Calculated properties

vdW-DF-cx run on Ti2ZnGe3, (110)-oriented film, about 8 Å thick (on the ordered crystal's own axes), with Hf for the outermost Ti finished: calculated energy band gap = 0.00 eV
r²SCAN+D3(BJ) run on LiInSi2O6 (space group C2/c) finished: calculated energy band gap = 4.66 eV
MS-PBEl run on ZrW2O8 (space group Pmn21), neutral W-on-Zr antisite, 44-atom cell finished: calculated maximum bandgap in the neighbourhood of the Fermi energy = 2.760 eV, calculated energy separation between the highest filled and lowest empty states = 0.209 eV [expt.: undoped ZrW2O8 (P213): band gap = 4.0 eV (powder)]
AM05 run on KNaZn3O4 (space group Cm), neutral Zn vacancy (VZn) (site 3 of 3), 27-atom cell, from the pure elements (remark: doubtful: it includes the strain energy of another functional's geometry) finished: E_f = 4.63 eV
PBEsol run on In5Ga2As7 (space group I-4m2), neutral Ga antisite on the In site (GaIn) (site 1 of 3), 28-atom cell finished: calculated energy separation between the highest filled and lowest empty states = 0.000 eV
WC run on RuNi3Si4 (space group R3), neutral O at an interstitial site (O_i), 32-atom cell finished: D(E) averaged from about 0.4 eV below to about 0.4 eV above EF = 0.268 states/eV per atom
DD-r²SCANH run on BaUSi2O8 (space group Cmcm), neutral Si interstitial, 24-atom cell (remark: doubtful) finished: calculated maximum bandgap in the neighbourhood of the Fermi energy = 2.935 eV, total magnetic moment per cell = 2 μ_B
r²SCAN+rVV10 run on Ca3AlO (space group Pm-3m), substitutional Fe on the Al site (FeAl), 12.5% Fe (remark: doubtful) finished: spin polarisation in the vicinity of the Fermi level = 5.44 %, total magnetic moment per cell = 4.823 μ_B
OFR2 run on TiMo3Al12 (space group Cm), substitutional W on the Mo site (WMo) (site 1 of 3), 1 in 6 (remark: doubtful: it includes the strain energy of another functional's geometry) finished: energy of substitution = 0.56 eV
r²SCAN run on Ti6In2N (space group P4/mmm), substitutional Sn on the Ti site (SnTi) (14-fold site), 16.7% Sn finished: D(E) averaged from about 0.4 eV below to about 0.4 eV above EF = 0.987 states/eV per atom
PBEsol run on WRu3(100) (space group I4/mmm), 5.7 Å film (remark: doubtful) finished: D(E) averaged from about 0.2 eV below to about 0.2 eV above EF = 1.263 states/eV per atom
r²SCAN run on Ti4Co3(0001) (space group P63/m), 6.3 Å film finished: D(E) averaged from about 0.2 eV below to about 0.2 eV above EF = 1.173 states/eV per atom